Computed values

At the HSE06 level, Ca₂Au₂AsBi [P3m1] shows a calculated energy gap of 0.00 eV.

According to DD-PBE0, BiTlAg₂Cl₆ [R3] (+1% equibiaxial strain in (0001)) has a calculated energy gap of 4.75 eV.

At the r2SCAN level, MoNb₄N₅ [Amm2] shows a calculated energy gap of 0.00 eV.

At the PBE0 level, PtPd₂Cs₂Se₄ [Fmmm] (+0.75% equibiaxial strain in (010)) shows a calculated energy gap of 2.52 eV.

At the r2SCAN level, Al ([001]–[110] shear strain: +1.12%) shows a calculated energy gap of 0.00 eV. In the lab, unstrained Al (Fm-3m) shows a band gap of 0 eV (a metal, no gap).

According to r2SCAN0, PbZn3S3Te [P3m1] (on the lattice of HgZn3S3Te) has a calculated energy gap of 2.13 eV.

At the PBEsol level, monoclinic HfO₂ [P2₁/c] (pressurized to 4 GPa) shows a calculated energy gap of 4.07 eV. As measured, HfO2 (monoclinic, P21/c) at ambient pressure has a band gap of 6.0 eV (approximate).

According to HISS, Ti2Rh [I4/mmm] (-1.2% biaxial strain in the (001) plane) has a calculated energy gap of 0.00 eV. When unstrained Ti2Rh (phase not stated) is measured, the band gap is 0 eV (a metal, no gap).